We ran PBEsol on r2SCAN+rVV10 geometries on a ferroelectric Pca2_1 Hf0.5Zr0.5O2(111) film sandwiched between Ru(0001) electrodes under short-circuit conditions (6 cation planes thick, ordered alloy, hcp Ru strained to fit the film, abrupt single-domain model, polarization counted from cubic fluorite, with 1/2 O added and 1/2 H added for each outermost cation at its top interface, polarized away from the top interface) (remark: the same calculation in HSE06 missed its lab check) and found that its electron barrier (interface that the polarization points away from) is 2.01 eV, its electron barrier (interface that the polarization points toward) is 1.80 eV, its hole barrier (interface that the polarization points away from) is 2.01 eV and its hole barrier (interface that the polarization points toward) is 2.23 eV.
We ran r2SCAN + Boltzmann transport with a constant mean free path on beta-molybdenum monoboride (Cmcm, No. 63) (r2SCAN structure, axes c < a < b) (remark: this method missed its lab check) and found that its apparent carrier density from the size of the mean Hall coefficient at 295 K is 7.21 ×10²² cm⁻³ and its Hall mobility at 295 K per nm of mean free path is 1.19 cm²/(V s).
We ran rev-vdW-DF2//r2SCAN+rVV10 on an inhibitor layer of aniline (bound by aniline → aniline*) on a-Al2O3 with 7.2 F/nm² (1.11 nm² cell) (remark: r2SCAN+rVV10 missed its lab check on layers' densities and losses; one more molecule would fit; one patch of a glass that a learned potential made; the slab has a lower form) and found that its reaction energy per added molecule (from 0 to 0.9 per nm²) is -1.87 eV and its reaction energy per added molecule (from 0.9 to 1.8 per nm²) is -1.03 eV.
When the reaction ScCp2* → Sc(Cp)* + (Cp)* on Al/Sc-terminated Al3Sc(111) is calculated with harmonic transition-state theory on optB88-vdW//rev-vdW-DF2 (remark: the same calculation in rev-vdW-DF2 missed its lab check on barriers), the log10 of the forward rate constant in s⁻¹ (200 °C) is 6.8, the log10 of the forward rate constant in s⁻¹ (300 °C) is 7.9, the log10 of the forward rate constant in s⁻¹ (400 °C) is 8.7 and the log10 of the backward rate constant in s⁻¹ (300 °C, per site at unit coverages) is 6.9.
When the gas-phase dissociative ionization e⁻ + GeCl3(OSiMe3) → GeCl3 + OSiMe3⁺ (rearranged) + 2 e⁻ is calculated with r2SCAN-D4//ωB97X-D3(BJ) (remark: not checked against measurements), the thermochemical threshold energy at 0 K is 10.28 eV.
We ran r2SCAN ΔSCF on r2SCAN+rVV10 geometries on a Hf atom (in C6H18HfN3; bonded to 3 N, and to 2 O of the surface) of the adsorbed product of the step O-H* + HfCp(NMe2)3 → O-Hf(NMe2)3* + CpH on (-111)-oriented monoclinic HfO2 after surface hydroxylation (2.3 × 10¹⁴ terminal and 2.3 × 10¹⁴ bridging OH groups/cm²) (coverage 0.76 per nm²) (remark: not checked against measurements; the product may have lower forms; less sure for a transition metal in a compound) and found that its core-level Hf 4f7/2 binding-energy shift (relative to Hf bonded to 3 N and 5 C in gaseous HfCp(NMe2)3) is 0.16 eV, its initial-state part of the Hf 4f7/2 shift (relative to Hf bonded to 3 N and 5 C in gaseous HfCp(NMe2)3) is 0.90 eV and its final-state (screening) part of the Hf 4f7/2 shift (relative to Hf bonded to 3 N and 5 C in gaseous HfCp(NMe2)3) is -0.74 eV.
When the reaction O-H* + HfCp2Cl2 → O-Hf(C5H5)2Cl* + HCl (HfCp2Cl2 = dichlorobis(cyclopentadienyl)hafnium) at a full inhibitor layer of bis(dimethylamino)dimethylsilane (bound by SiMe2(NMe2)2 + H* → SiC4H12N* + C2H7N; 2.1 per nm²) on amorphous SiO2 surface with an OH density of 4.1 nm⁻² (1.45 nm² cell, gas at 10 Pa) is calculated with transition-state theory on rev-vdW-DF2//r2SCAN+rVV10 (remark: not checked against measurements; an unconfirmed saddle; one patch of a glass that a learned potential made; the slab has a lower form; with estimated vibrations), the log10 of the net rate per site in s⁻¹, ignoring competing reactions (150 °C) is -16.0, the log10 of the net rate per site in s⁻¹, ignoring competing reactions (250 °C) is -13.5 and the log10 of the net rate per site in s⁻¹, ignoring competing reactions (350 °C) is -11.9.
When a Zn atom (bonded to 4 O at 1.92 to 2.04 Å) in amorphous InGaZnO4 with a low mass density of 4.75 g cm⁻³ (defect-free, quenched sample 1) is calculated with r2SCAN with semicore states (remark: such values missed their lab check; a learned potential made the glass), the quadrupole coupling C_Q of ⁶⁷Zn is 23.5 MHz.
When interstitial C next to interstitial O in 4H-SiC (P63mc) (4H polytype, charge 0, on the C site with 4 Si at 1.88 to 1.90 Å, atom: O with 1 C at 1.48 Å and 2 Si at 1.66 to 1.74 Å, part of the defect) is calculated with PBEsol ΔSCF on r2SCAN geometries (remark: such values missed their lab check), the core-level O 1s binding-energy shift (relative to O on C's site at charge +2) is -0.86 eV.
When a C atom (in CO; bonded to O, and to Ru of the surface) of the adsorbed product of the step Ru(dmbd)(CO)3 → Ru(dmbd)(CO)2* + CO* (dmbd = 2,3-dimethylbutadiene) on Ru(0001), with a quarter layer of O in hcp hollows (2×2) (coverage 0.99 per nm²) is calculated with r2SCAN ΔSCF on r2SCAN+rVV10 geometries (remark: not checked against measurements; the product may have lower forms), the core-level C 1s binding-energy shift (relative to C bonded to O and Ru in gaseous Ru(dmbd)(CO)3, after adding the adsorbate-free surface's work function) is -2.21 eV, the initial-state part of the C 1s shift (relative to C bonded to O and Ru in gaseous Ru(dmbd)(CO)3, after adding the adsorbate-free surface's work function) is 0.45 eV and the final-state (screening) part of the C 1s shift (relative to C bonded to O and Ru in gaseous Ru(dmbd)(CO)3, after adding the adsorbate-free surface's work function) is -2.66 eV.
When the reaction Ga* + 3 F* + 2 Hacac(g) → GaF(acac)2(g) + 2 HF(g) at the added Ga atom (originally bonded to 6 F) on GaF3(01-12) with an extra GaF3 formula unit (2.01 nm² cell) is calculated with r2SCAN+rVV10 (remark: this method missed its lab check on which materials etch), the overall reaction energy per atom removed is 1.87 eV.
When a Fe-for-Si substitution (Fe_Si) in β-silicon nitride (P6_3/m, No. 176) (charge 0, spin 2, about Cs symmetry, nucleus: Fe with 4 N at 1.81 to 1.86 Å, part of the defect and with the most spin) is calculated with r2SCAN on HSE06 geometries (remark: the ground state is unsure), the net spin on the atom (in its Voronoi cell) is 3.269 electrons.
When the gas-phase dissociative electron attachment e⁻ + TiCl3(acac) → TiCl3⁻ + acac (acac: acetylacetonato) is calculated with ωB97M-V//ωB97X-D3(BJ) (remark: not checked against measurements; far from the other functionals), the thermochemical threshold energy at 0 K is 1.41 eV.
When interstitial B at the (211) twin boundary in C11b MoSi2 (one solute atom per 0.85 nm²) is calculated with DFT-r2SCAN (remark: not checked against measurements), the Rice-Wang change in the work of separation per solute atom (negative if embrittling) (solute at its most stable site on either fracture surface) is -1.16 eV, the change in the work of separation per area (solute at its most stable site on either fracture surface) is -0.22 J/m² and the free-surface segregation energy from an interstitial site in bulk MoSi2 (negative if bound) (solute at its most stable site on either fracture surface) is -2.38 eV.
We ran DFT-r2SCAN on La on Al's site paired with one Al vacancy in Al2La (Fd-3m) (remark: this method missed its lab check on diffusion in compounds) and found that its effective formation energy (stoichiometric crystal at 300 °C) is 2.66 eV.
When the initial uptake of tricarbonyl(trimethylenemethane)ruthenium after the inhibitor trimethoxy(propyl)silane (100 Pa; a layer with a one-molecule gap in each cell wherever it stays) on a-MoO3 (4.1 OH/nm², model of Mo native oxide) vs. a-SiO2 (4.1 OH/nm²) (precursor at 10 Pa) is calculated with transition-state theory on rev-vdW-DF2//r2SCAN+rVV10 (no better than guessing on published processes) (remark: this method missed its lab check on sticking probabilities; first steps on ideal surfaces, not a film's selectivity; one patch of a glass that a learned potential made; the reference surface relaxed to a lower form; the slab has a lower form; this approach missed its lab check on selectivity; uptake on oxidised Mo is rough), the log10 of the uptake rate on oxidised Mo over that on SiO2 (150 °C) is 1.9.
We ran rev-vdW-DF2 on pseudomorphic Ta on clean cubic TaN(100) (remark: the same calculation in r2SCAN+rVV10 missed its lab check on wetting; depends on the slab's thickness, as the crystal is unstable; a soft, vacancy-free slab, unlike the real crystal; the slab's layers can slide, which moves energies by 0.2 eV) and found that its energy per atom to add monolayer 1 from the unstrained bulk metal (negative if it wets) is 0.64 eV, its energy per atom to add monolayer 2 from the unstrained bulk metal is -0.11 eV, its change in surface energy from the first monolayer, against the bulk metal is 1.07 J/m² and its binding energy per atom of the first monolayer against free atoms (positive if bound) is 7.62 eV.
We ran B2GP-PLYP-D3(BJ)//ωB97X-D3(BJ) on the gas-phase dissociative electron attachment e⁻ + CMe2 → CMe⁻ + CH3 (remark: not checked against measurements; a ground state's spin is unsure) and found that its thermochemical threshold energy at 0 K is 2.95 eV.
When a self-supporting film (orientation (100), thickness 0.19 nm) of rhodium (Fm-3m, No. 225) (1 atomic layer, 300 K, current along [001]) is calculated with RPBE on rescaled r2SCAN geometries (remark: not checked against measurements), the ballistic conductance per width (Fermi level shifted by -0.2 eV) is 7.66 G₀/nm, the ballistic conductance per width (Fermi level shifted by -0.1 eV) is 7.36 G₀/nm, the ballistic conductance per width (Fermi level shifted by +0.1 eV) is 6.70 G₀/nm and the ballistic conductance per width (Fermi level shifted by +0.2 eV) is 6.26 G₀/nm.
We ran DD-RSH-CAM on Pb on Mg's site in MgO (Fm-3m) and found that its distance from the Pb atom to its nearest neighbour, O (charge +2) is 2.11 Å, its displacement of the Pb atom from the lattice site (charge +2) is 0.00 Å, its distance from the Pb atom to its nearest neighbour, O (charge +1) is 2.23 Å, its displacement of the Pb atom from the lattice site (charge +1) is 0.00 Å, its distance from the Pb atom to its nearest neighbour, O (charge 0) is 2.33 Å and its displacement of the Pb atom from the lattice site (charge 0) is 0.00 Å.
We ran r2SCAN + dilute-defect thermodynamics on calcium disilicide (R-3m, No. 166) (0.2 at.% excess Ca) (remark: this method missed its lab check on diffusion in compounds; a lower path may exist; may not be converged with the cell's size) and found that its effective activation energy at 300 °C of diffusion by the Ca antisite-vacancy pair, formation plus migration (along c) is 4.41 eV.
We ran unimolecular rate theory on CCSD(T)//PBE0-D3(BJ) on gaseous CH3 (10 Pa in 100 Pa of N2) (remark: the same calculation in ωB97M-V missed its lab check on main-group rates) and found that its log10 of an upper bound on the total one-step unimolecular decomposition rate in s⁻¹ (100 °C) is -52.5, its log10 of an upper bound on the total one-step unimolecular decomposition rate in s⁻¹ (200 °C) is -39.1, its log10 of an upper bound on the total one-step unimolecular decomposition rate in s⁻¹ (300 °C) is -30.3 and its log10 of an upper bound on the total one-step unimolecular decomposition rate in s⁻¹ (400 °C) is -24.2.
We ran ωB97M-V//ωB97X-D3(BJ) on the gas-phase dissociative ionization e⁻ + TiCl(OH)2 → Ti(OH)2 + Cl⁺ + 2 e⁻ (remark: not checked against measurements) and found that its thermochemical threshold energy at 0 K is 17.83 eV.
When a P atom (in Cl2P; bonded to 2 Cl, and to O and Ir of the surface) of reacted PCl3 (split into Cl2P (on Ir and O) and Cl (on Ir)) on Ir(111) with one fcc-bound O atom per four top-layer Ir atoms (2×2 periodicity) (coverage 0.98 per nm²) is calculated with r2SCAN on r2SCAN+rVV10 geometries (remark: other products may be lower), the Bader charge of P (ground state) is 2.06 e, the Bader charge of P (with the core hole, counting its charge) is 1.34 e and the adsorbate's gain of Bader electrons with the core hole (which overstates the charge transfer) is 1.20.
When an a-Al2O3 film with Mo(110) top and bottom electrodes and 6.2 × 10¹⁴ extra O atoms/cm² (interface 2) is calculated with DFT-HSE06 (remark: one small model of the interface; this method failed its lab check on electron barriers), the hole barrier from the Fermi level to the oxide's VBM is 3.72 eV.
When an F atom (bonded to Zr of the surface) of reacted HF (split into F (on Zr) and H (on O)) on ZrO2(-111) (monoclinic, clean surface) (coverage 0.75 per nm²) is calculated with PBEsol ΔSCF on r2SCAN+rVV10 geometries (remark: its lab check passed, but had no case like this; other products may be lower), the core-level F 1s binding energy (from the vacuum level of the adsorbate-free surface, calibrated to one measured line) is 689.03 eV.
We ran DFT-HSE06 on an O vacancy with added H near the interface of amorphous Al2O3 on β-Ga2O3(-201) (1.1 Å into the amorphous Al2O3 from interface 1) (remark: one site in one model; the passivant doesn't stay bonded at the defect) and found that its net spin moment (charge state +3) is 0.00 μB, its length of the H atom's shortest bond, to O (charge state +3) is 1.003 Å and its intrinsic atomic orbital (IAO) charge of the H atom (charge state +3) is 0.40 e.
When an O atom (bonded to 1 Ga and 3 Zn; 2.67 Å from the defect) at interstitial H (charge -1; as H on metal; nearest metals Zn at 1.7 Å, Zn at 1.9 Å, Zn at 2.3 Å, Zn at 2.8 Å and Zn at 3.0 Å) in amorphous Ga-Zn oxide (Ga:Zn = 1:1) is calculated with DFT-r2SCAN (remark: such values missed their lab check; a learned potential made the glass; usually not the lowest form at this charge; includes a lasting rearrangement of the glass), the quadrupole coupling C_Q of ¹⁷O is 2.15 MHz and the field-gradient asymmetry η is 0.71.
We ran PBE0-D3(BJ) on gaseous Se(NMe2)2 and found that its Se-N distance (centre to ligand) is 1.828 Å, its intrinsic atomic orbital charge on the central Se is 0.43 e and its Bader charge on the central Se is 0.74 e.
We ran DFT-HSE06 on a Te-for-O substitution (Te_O) in β-gallium oxide (C2/m, No. 12) (on the O site with 3 Ga neighbours at a mean 1.91 Å, net spin 0 μB at charge +4 and 1 μB at charge +3) (remark: the same atoms are lower as another defect; one charge is never the lowest (negative U)) and found that its mass-weighted displacement ΔQ between the charge states (+4/+3) is 5.67 amu^½ Å and its largest displacement of an atom between the charge states (+4/+3) is 0.79 Å.
We ran DFT-r2SCAN on Sn hopping between interstitial positions in wurtzite aluminum nitride (P6_3mc, No. 186) (path: the lowest for long-range travel within one plane, charge 0) (remark: depends on the cell's size; a rival form or path lies close; not checked against measurements) and found that its migration volume (positive if pressure raises the barrier) is 0.7 Å³, its slope of the migration barrier with tensile biaxial strain in the (001) plane is 232 meV/%, its slope of the migration barrier with tensile strain under uniaxial stress along [100] (minimum over orientations) is 55 meV/% and its slope of the migration barrier with tensile strain under uniaxial stress along [100] (maximum over orientations) is 97 meV/%.
When the band of the P-H stretch of PH2 bonded to Si (2 modes per cell) at the reacting site after the step PH3(g) → PH2* + H* (at the two atoms of one dimer (bare Si and bare Ge)) on (2×1) reconstruction of clean Si(001) (2.4 nm² cell) is calculated with r2SCAN+rVV10 (remark: the product may have lower forms), the harmonic wavenumber (intensity-weighted mean) is 2350 cm-1, the anharmonic wavenumber (Morse estimate) is 2257 cm-1 and the harmonic wavenumber with D in place of H is 1688 cm-1.